Computed values

hexagonal LaRu<sub>3</sub>Rh<sub>3</sub>As<sub>4</sub> (space group P-6m2, No. 187)
functional: LDA
average volume per atom: 15.2 Å3/atom

CsSc4GeN3 (space group Cmcm)
functional: r2SCAN
calculated E<sub>gap</sub>: 0.00 eV